Within r²SCAN on r²SCAN+rVV10 geometries, a free-standing (101) slab of tetragonal (P42/nmc) ZrO₂ with 6 cation layers (planes indexed in a 3.6 Å × 3.6 Å × 5.2 Å cell, no surface passivation, 1 substitutional Ba (Zr site, 2nd cation layer) and 1 vacant O site per 45 Å² cell) (remark: the same calculation in r2SCAN+rVV10 missed its lab check; includes the doped film's leaving its phase with the dopants in the middle) is found to have a segregation energy of barium relative to its mid-film position, negative means favorable of -0.388 eV per Ba.
Within r²SCAN+rVV10, one triplet O2 molecule in vitreous GeSe₂ (min.-energy site, 1 cell, d(center–nearest atom) = 3.61 Å in pristine glass, min. contact d(O···Se) = 3.49 Å) (remark: not checked against measurements; a learned potential made the glass; the search can miss sites where the gas takes an electron or reacts) is found to have a binding energy of the dissolved species in the host (free gas as zero, negative if bound) of -0.26 eV and a change in zero-point energy on dissolution of 0.01 eV.
A C atom (bonded to 3 H and O) of intact adsorbed SiMe3(OMe) on clean m-HfO₂(-111) (coverage = 0.76/nm2) was studied in PBEsol ΔSCF on r²SCAN+rVV10 geometries (remark: not checked against measurements), where its C 1s XPS binding-energy shift relative to C bonded to 3 H and O in gas-phase trimethylmethoxysilane equals -0.17 eV.
the gas-phase adduct of InF₃ with CH₃CH₂OH preceding protonolysis to In(CH₃CH₂O)F₂ and HF (S = 0) was studied in ωB97M-V//ωB97X-D3(BJ) (remark: not checked against measurements), where its H(298 K) − ΣH(free reactants, 298 K) equals -116.4 kJ/mol.
A top Hf atom (originally bonded to 6 F) carrying 1 en (en = ethylenediamine) on HfF₄ surface with (100) orientation (1.52 nm² surface cell) was studied in r²SCAN+rVV10, where its QTAIM charge of the Hf atom equals 2.86 e, its total net charge on the ligands (Bader) equals 0.28 e, its Hf atom outward displacement equals 0.12 Å, its shortest bond distance from the Hf atom to the surface equals 2.11 Å and its remaining surface coordination of the Hf atom, ligands excluded equals 5.
An O atom (bonded to 3 In and 1 Ga; 3.89 Å from the defect) at an O vacancy holding one H (charge -1; as H on metal; the missing O was bonded to 1 In, 1 Ga and 1 Zn; nearest metals In at 1.9 Å, Ga at 2.0 Å, Zn at 2.4 Å, In at 2.5 Å and Ga at 3.0 Å) in amorphous indium gallium zinc oxide with an atomic ratio of In:Ga:Zn = 3:2:1 was studied in r2SCAN meta-GGA (remark: such values missed their lab check; a learned potential made the glass; it may ionize in a larger cell; metals trap two of the electrons, and in HSE06 such forms are almost never as stable as charge +1; includes a lasting rearrangement of the glass), where its electric quadrupole coupling constant C_Q of the O-17 nucleus equals -2.12 MHz and its electric field gradient asymmetry parameter equals 0.17.
Interstitial Cl in ferroelectric LiTaO3 (R3c) was studied in DD-RSH-CAM (remark: a lower state may be missing; the guest may have taken a host atom's site; an unsure finite-size correction; this method missed its lab check), where its ε(5+/3+) − Ev equals 2.17 eV and its Ec − ε(5+/3+) equals 4.37 eV.
An Os dopant on a Ga site (Os_Ga) in zinc blende GaAs (total spin moment of 1 μB in the 0 charge state and 2 μB in the -1 charge state) was studied in HISS (remark: the spin is unsure; such values missed their lab check), where its structural relaxation energy of the q = 0 state from the atomic positions of the q = -1 state equals 0.17 eV, its dimensionless Huang–Rhys coupling constant S for the defect relaxing in charge state 0 from its charge -1 geometry equals 12, its effective vibrational quantum ħΩ at charge 0 along the generalized coordinate Q between charge states 0 and -1 equals 14 meV, its structural relaxation energy of the q = -1 state from the atomic positions of the q = 0 state equals 0.16 eV, its dimensionless Huang–Rhys coupling constant S for the defect relaxing in charge state -1 from its charge 0 geometry equals 11 and its effective vibrational quantum ħΩ at charge -1 along the generalized coordinate Q between charge states 0 and -1 equals 14 meV.